compound & system & method & remark & result \\
\hline
GaEt3 adsorbed on fluorinated bixbyite In2O3(111), with 10.1 F per nm² & coverage 0.56 × 10¹⁴ cm⁻², molecular state & r2SCAN+rVV10 & the gap nearly closes, so it's sensitive to the cell and method; one of several forms of this termination; at best metastable, as a reacted form is lower in r2SCAN+rVV10 & shortest bond from adsorbate Ga to surface F 1.90 Å; largest change in Ga-C bond length on adsorption 0.321 Å; largest change in C-C bond length on adsorption -0.047 Å; largest change in C-H bond length on adsorption -0.010 Å \\
GaEt3 adsorbed on β-Si3N4(0001) with 6.0 F and 6.0 NH per nm² & coverage 0.67 × 10¹⁴ cm⁻², molecular state & r2SCAN+rVV10 & - & shortest bond from adsorbate Ga to surface F 2.44 Å \\